First-principles data

compound & case & theory & remark & mean ICOHP for F-Si pairs where the added F binds to 1 Si [eV] & average covalent bond order ICOBI between F and Si for newly added F bonded to 1 Si \\
\hline
α-quartz SiO2(10-10) with 7.6 vicinal silanols per nm², after adsorbing 1.5 HF per nm² & 1.31 nm^2 surface supercell & r²SCAN+rVV10 & from a provisional projection & -8.80 & 0.64 \\